* W3 cluster adsorbed on clean GaN(10-10), lowest form found, unreacted with the surface: r2SCAN+rVV10 (remark: this method missed its lab check; the intact adatom is only metastable) E_b = [n E_adatom/slab − E_cluster/slab − (n − 1) E_slab]/n 1.01 eV